DFT results

Mg4CdSe5 [P3m1] / a switching path (energies and Berry phases in r2SCAN) / intrinsic ferroelectric switching field E_sw 23.4 MV/cm
Li2SnSe3 [Cc] / a switching path (energies and Berry phases in r2SCAN+rVV10) / intrinsic ferroelectric switching field E_sw 42.0 MV/cm
CdBeSe2 [I-42d] / a symmetry test for polarity (on r2SCAN's structure) / intrinsic ferroelectric switching field E_sw 0 MV/cm